DFT results

- yttrium scandium aluminum nitride YSc3Al3N7 (I4mm): MACE-MPA-0 (machine-learned potential) atomic volume 11.0 Å3/atom
- GeHf2O6 (C222): GGA-PBE (remark: doubtful) average nearest-neighbour interatomic distance 1.852 angstrom
- Ti3VSi4 (Pm), at 5 GPa: GGA-PBEsol unit-cell parameter a 4.875 angstrom, length of lattice vector b 3.584 angstrom, c 6.263 angstrom, mass density 4.657 g/cm³, average nearest-neighbour interatomic distance 2.427 angstrom, minimum distance from Ti to its nearest neighbors 2.479 angstrom
- gallium aluminum nitride GaAlN2 (P3m1), (0001) biaxial strain, ε = +1%: PET-MAD-S 1.6 (machine-learned potential) atomic volume 11.1 Å3/atom